Computed values

- YScSeS (space group P63mc): PBE theoretical band gap 0.00 eV
- triclinic PbBi$_2$CuO$_5$ (space group P$\bar{1}$): r2SCAN density 8.08 g/cm³, energy above competing phases 48 meV/atom, cohesive energy 3.96 eV/atom
- orthorhombic Mn$_5$PtGa$_2$O$_{12}$ (space group Immm): r2SCAN energy of formation -1.74 eV per atom
- tetragonal LiPdSi (space group P4/nmm): r2SCAN energy of formation -0.45 eV per atom
- cubic SrSiF$_6$ (space group F$\bar{4}$3m): r2SCAN electronic permittivity by r2SCAN 1.91
- monoclinic MnFeO$_3$ (space group Cc): a study of an altermagnet's splitting in HSE06 (with r2SCAN+U's k-mesh correction) (remark: from a coarse k-mesh) mean altermagnetic splitting in HSE06 0.059 eV
- Ba2IrH5 (space group Cc): DD-r2SCANH with spin-orbit coupling theoretical band gap 1.26 eV
- monoclinic Rb$_4$Au$_4$CdTl (space group C2/m): r2SCAN volume 36.0 Å³ per atom